Computed values

* CH3NCCH2 adsorbed on Al/Cu-terminated η2-CuAl (001) (b < c < a axis convention): detailed balance with unit sticking on r²SCAN+rVV10//rev-vdW-DF2 (remark: the same calculation in rev-vdW-DF2 missed its lab check on binding energies) log10(k_des/s⁻¹) at 200 °C -10.9, log10(k_des/s⁻¹) at 300 °C -5.7, log10(k_des/s⁻¹) at 400 °C -2.0
* Al(N,N'-dimethylacetamidinate)Cl2 on Al-terminated RuAl(100), Me-amd: N,N'-dimethylacetamidinate: detailed balance with unit sticking on rev-vdW-DF2 (remark: this method missed its lab check on binding energies) log10(k_des/s⁻¹) at 300 °C -0.2, log10(k_des/s⁻¹) at 400 °C 2.8
* PF3 adsorbed on Ni/Si-terminated NiSi(010) (axes b < a < c): detailed balance with unit sticking on RPBE//rev-vdW-DF2 (remark: the same calculation in rev-vdW-DF2 missed its lab check on binding energies) log10(k_des/s⁻¹) at 200 °C 12.1, log10(k_des/s⁻¹) at 300 °C 12.8, log10(k_des/s⁻¹) at 400 °C 13.2
* MeCpH adsorbed on Hf/N-terminated HfN(100), MeCpH: 1-methylcyclopentadiene: detailed balance with unit sticking on optB88-vdW//rev-vdW-DF2 (remark: the same calculation in rev-vdW-DF2 missed its lab check on binding energies) log10(k_des/s⁻¹) at 200 °C -1.6, log10(k_des/s⁻¹) at 300 °C 1.9, log10(k_des/s⁻¹) at 400 °C 4.2
* I atom adsorbed on the Al-terminated NiAl(100) surface: detailed balance with unit sticking on rev-vdW-DF2 (remark: this method missed its lab check on binding energies) log10(k_des/s⁻¹) at 200 °C -21.3, log10(k_des/s⁻¹) at 300 °C -15.2, log10(k_des/s⁻¹) at 400 °C -10.9
* atomic F adsorbed on Al-terminated D023-ZrAl3(110): detailed balance with unit sticking on optB88-vdW//rev-vdW-DF2 (remark: the same calculation in rev-vdW-DF2 missed its lab check on binding energies) log10(k_des/s⁻¹) at 200 °C -46.4, log10(k_des/s⁻¹) at 300 °C -35.7, log10(k_des/s⁻¹) at 400 °C -28.2
* c-CH2CH2CH2CH2CH2CH2CH2CH2/Ir(100): detailed balance with unit sticking on rev-vdW-DF2 (remark: this method missed its lab check on binding energies) log10(k_des/s⁻¹) at 200 °C 7.1, log10(k_des/s⁻¹) at 300 °C 8.7, log10(k_des/s⁻¹) at 400 °C 9.8
* AlH(CH3)Cl(ads) on Ni2Al3(10-11) with Al termination: detailed balance with unit sticking on r²SCAN+rVV10//rev-vdW-DF2 (remark: the same calculation in rev-vdW-DF2 missed its lab check on binding energies) log10(k_des/s⁻¹) at 200 °C -7.7, log10(k_des/s⁻¹) at 300 °C -3.4, log10(k_des/s⁻¹) at 400 °C -0.3